Calculated properties

crystal	symmetry	method	result
silicon monoselenide	Cmc21, orthorhombic	HSE06	theoretical energy gap 1.8 eV
Cu19O20	P-1	r2SCAN+U+rVV10	maximum local moment m_max 0.64 μB; magnetisation μ0M 0.00 T; abs(P(EF)) 0.00 %; E(lowest non-FM order) − E(FM) -35 meV per magnetic atom